Al on In's site near the interface of amorphous HfO2 on amorphous In2O3, 3.0 Å into the amorphous In2O3 from interface 1 | HISS (remark: one site in one model; shallow levels aren't counted) | stable charge state at the a-In₂O₃ VBM: 2 e | stable charge q with the Fermi energy at the amorphous In₂O₃ conduction-band edge: 0.00 e